Calculated properties

SrLaZnRuO6 [P2_1, No. 4] by DFT-r2SCAN => atomic volume 12.4 Å^3/atom